Computed values

Compound; Space group; System; Theory; Remark; Result
CKN₅O₂; Cc; -1.5% biaxial strain in the (001) plane, other dimensions held; HSE06; -; "average distance from each atom to its closest neighbor 1.451 Å; d_min(C–first shell) 1.326 Å; distance from C to its farthest first-shell neighbor 1.421 Å"
SrMnIn3; Pm-3m; -; GGA-PBEsol; -; bulk modulus B0 52 GPa
Pd2CuSn; Fm-3m; -; GGA-PBEsol; -; "electronic DOS in a window of about ±0.2 eV centered on the Fermi energy 0.389 states/eV per atom; avg. Fermi velocity vF 8.998 10⁵ m/s"
WFeIr2; P4/mmm; on the lattice of NbFeIr2; PBEsol+DMFT; -; "max. long-lived d moment (PM state) 0.441 Bohr magnetons; instantaneous d-shell moment (maximum over sites) 1.861 Bohr magnetons; mass enhancement m*/m 1.362"
Ag₆Al₅Ta; Cmmm; -; HSE06; doubtful: it includes the strain energy of another functional's geometry; E_f 0.1 eV atom⁻¹
CoFeNi₆Pt₆; Cm; -; r²SCAN; -; average volume per atom 13 Å³ per atom
Co₆PdPt; P4/mmm; +3.6% uniaxial strain along [110]; LDA; -; "electronic DOS in a window of about ±0.2 eV centered on the Fermi energy 1.170 states/eV per atom; degree of spin polarisation around EF -71.84 %; largest local spin magnetic moment μ_spin 1.827 Bohr magnetons"
BCuS₂; P2₁; -0.75% uniaxial strain along [001]; LDA; doubtful; CBM effective mass 0.91 m_0
GePb₄S₅; I4; -; PET-MAD-S 1.6 (machine-learned potential); -; E_f -0.6 eV atom⁻¹
BaPbSr; P4/nmm; -; HSE06; -; "calculated lowest direct band-gap energy E_dir 0.346 eV; direction-averaged hole mass mh (harmonic mean) 0.211 m_0; VRH shear modulus G 12.87 GPa; Young's modulus E in the Hill approximation 32.29 GPa; elastic stiffness coefficient c11 42.42 GPa; elastic stiffness coefficient c12 4.14 GPa"
PdPtRhV; P4mm; -; r2SCAN+rVV10; -; electronic DOS in a window of about ±0.4 eV centered on the Fermi energy 0.909 states/eV per atom
InGa3Te2Se2; Cm; -; PET-OMat-S+D3(BJ) (machine-learned potential); -; average volume per atom 28 Å³ per atom
C10H10Br2O2; Cc; at 2 GPa; HSE06+D3; doubtful; CBM effective mass 2.20 m_0
BaO₃Pb₂; C2/c; at 2 GPa; evGW0@PBEsol; -; calculated bandgap energy 2.5 eV
CuTaTe₅; Cmcm; -; r2SCAN+rVV10; -; E_f -0.2 eV atom⁻¹
Al₂N₄ZnZr; Pm; -; r²SCAN; -; avg. NN distance at the Zr site (4 neighbors) 2.056 Å